Simulation summary

[rev-vdW-DF2] CH₃ adsorbate on Ru(10-15) precovered with ethylcyclopentadienyl at an areal density of 1.8 nm⁻², 1.69 nm² cell: net QTAIM charge on the adsorbate = -0.32 e, adsorption-induced work function change = -0.09 eV, highest harmonic vibrational frequency of the adsorbate = 2990 cm^-1